## NbZrO4 [P-4m2], biaxial ε_∥ = +0.75%, (001) plane
PBEsol results
remark: doubtful: the average over energy may be far from the value at the Fermi level itself, and can even change the other way
density of states within about 0.2 eV of the Fermi level: 0.637 states/eV per atom

## CdPbTe2 [R-3m]
PBEsol results
density: 7.926 g/cm³
mean distance to the nearest neighbour: 3.068 Å
lattice constant a: 4.407 Å
lattice constant c: 21.48 Å
mean distance from the Te site to its 6 nearest neighbours: 3.114 Å